Simulation summary

Task: estimate the isotropic Eliashberg theory in r2SCAN result for Sc6O5 (C2/m) (spin-orbit: if heavy).
Answer: superconducting temperature by isotropic Eliashberg theory in r2SCAN, with any correction for spin-orbit coupling 9.1 K

Task: estimate the Eliashberg theory (on r2SCAN's linear response, with PBEsol's spin-orbit correction) result for rhombohedral La2Sc2Sb3Te (R-3m, rhombohedral) (spin-orbit: if heavy).
Answer: superconducting temperature by isotropic Eliashberg theory in r2SCAN, with any correction for spin-orbit coupling 0.0 K, superconducting temperature by anisotropic Eliashberg theory in r2SCAN, with any correction for spin-orbit coupling 0.0 K, electron-phonon coupling λ in r2SCAN, with any correction for spin-orbit coupling 0.19, logarithmic mean energy of the phonons that couple in r2SCAN, with any correction for spin-orbit coupling 13.4 meV, Sommerfeld coefficient γ in r2SCAN, with any correction for spin-orbit coupling 6.51 mJ/(mol K²) and product of λ and the phonons' mean square energy 47 meV²

Q: What does isotropic Eliashberg theory in r2SCAN give for cubic LiBe3Al4B4 (P-43m, cubic) (spin-orbit: if heavy)?
A: The superconducting temperature by isotropic Eliashberg theory in r2SCAN, with any correction for spin-orbit coupling is 0.0 K.

Task: estimate the isotropic Eliashberg theory in r2SCAN result for tetragonal CoNi4Zn2Si8 (I4/mmm, tetragonal) (spin-orbit: if heavy).
Answer: superconducting temperature by isotropic Eliashberg theory in r2SCAN, with any correction for spin-orbit coupling 0.4 K

Task: estimate the Eliashberg theory (on r2SCAN's linear response, with PBEsol's spin-orbit correction) result for Hf2CN (I41/amd) (spin-orbit: if heavy).
Answer: superconducting temperature by isotropic Eliashberg theory in r2SCAN, with any correction for spin-orbit coupling 0.7 K, superconducting temperature by anisotropic Eliashberg theory in r2SCAN, with any correction for spin-orbit coupling 0.7 K, electron-phonon coupling λ 0.42, logarithmic mean energy of the phonons that couple 32.8 meV, Sommerfeld coefficient γ in r2SCAN, with any correction for spin-orbit coupling 2.67 mJ/(mol K²) and London penetration depth without defects in r2SCAN, with any correction for spin-orbit coupling 37 nm

Task: estimate the isotropic Eliashberg theory in r2SCAN result for TiTc3 (Fm-3m) (spin-orbit: if heavy).
Answer: superconducting temperature by isotropic Eliashberg theory in r2SCAN, with any correction for spin-orbit coupling 10.8 K

Task: estimate the isotropic Eliashberg theory in r2SCAN result for orthorhombic AgGa3 (Pmm2, orthorhombic) (spin-orbit: if heavy).
Answer: superconducting temperature by isotropic Eliashberg theory in r2SCAN, with any correction for spin-orbit coupling 4.3 K

Task: estimate the isotropic Eliashberg theory in r2SCAN result for hexagonal YRu3B2 (P6/mmm, hexagonal) (spin-orbit: if heavy).
Answer: superconducting temperature by isotropic Eliashberg theory in r2SCAN, with any correction for spin-orbit coupling 3.6 K

Task: estimate the isotropic Eliashberg theory in r2SCAN result for Fe5AlSi4 (P4/mmm).
Answer: superconducting temperature by isotropic Eliashberg theory in r2SCAN, with any correction for spin-orbit coupling 0.0 K

Task: estimate the isotropic Eliashberg theory in r2SCAN result for hexagonal Ti3N (P6322, hexagonal) (spin-orbit: if heavy).
Answer: superconducting temperature by isotropic Eliashberg theory in r2SCAN, with any correction for spin-orbit coupling 0.0 K

Task: estimate the isotropic Eliashberg theory in r2SCAN result for tetragonal Sc2ZrBC3 (P4/mmm, tetragonal) (spin-orbit: if heavy).
Answer: superconducting temperature by isotropic Eliashberg theory in r2SCAN, with any correction for spin-orbit coupling 0.0 K

Q: What does isotropic Eliashberg theory in r2SCAN give for YSc2ZrTiN5 (R3m) (spin-orbit: if heavy)?
A: The superconducting temperature by isotropic Eliashberg theory in r2SCAN, with any correction for spin-orbit coupling is 2.4 K.

Task: estimate the Eliashberg theory (on r2SCAN's linear response, with PBEsol's spin-orbit correction) result for tetragonal Nb5TlPb2Te2 (P4/mmm, tetragonal) (spin-orbit: if heavy).
Answer: superconducting temperature by isotropic Eliashberg theory in r2SCAN, with any correction for spin-orbit coupling 9.4 K, superconducting temperature by anisotropic Eliashberg theory in r2SCAN, with any correction for spin-orbit coupling 11.2 K, electron-phonon coupling λ 1.44, logarithmic mean energy of the phonons that couple in r2SCAN, with any correction for spin-orbit coupling 6.6 meV, Sommerfeld coefficient γ in r2SCAN, with any correction for spin-orbit coupling 51.73 mJ/(mol K²) and London penetration depth without defects in r2SCAN, with any correction for spin-orbit coupling 87 nm

Task: estimate the Eliashberg theory (on r2SCAN's linear response, with PBEsol's spin-orbit correction) result for trigonal CdSiTe3 (P-31m, trigonal) (spin-orbit: if heavy) (remark: relaxed again to a c axis 9% longer than its try's).
Answer: superconducting temperature by isotropic Eliashberg theory in r2SCAN, with any correction for spin-orbit coupling 0.5 K, superconducting temperature by anisotropic Eliashberg theory in r2SCAN, with any correction for spin-orbit coupling 0.6 K, electron-phonon coupling λ in r2SCAN, with any correction for spin-orbit coupling 0.52 and Sommerfeld coefficient γ in r2SCAN, with any correction for spin-orbit coupling 11.32 mJ/(mol K²)

Q: What does Eliashberg theory (on r2SCAN's linear response, with PBEsol's spin-orbit correction) give for cubic Au4Be3 (Im-3m, cubic) (spin-orbit: if heavy)?
A: The superconducting temperature by isotropic Eliashberg theory in r2SCAN, with any correction for spin-orbit coupling is 4.5 K, the superconducting temperature by anisotropic Eliashberg theory in r2SCAN, with any correction for spin-orbit coupling is 4.6 K, the electron-phonon coupling λ in r2SCAN, with any correction for spin-orbit coupling is 0.89, the logarithmic mean energy of the phonons that couple in r2SCAN, with any correction for spin-orbit coupling is 9.5 meV, the Sommerfeld coefficient γ in r2SCAN, with any correction for spin-orbit coupling is 9.38 mJ/(mol K²) and the London penetration depth without defects in r2SCAN, with any correction for spin-orbit coupling is 36 nm.

Task: estimate the isotropic Eliashberg theory in r2SCAN result for hexagonal CoAl6Si2 (P-62m, hexagonal).
Answer: superconducting temperature by isotropic Eliashberg theory in r2SCAN, with any correction for spin-orbit coupling 0.0 K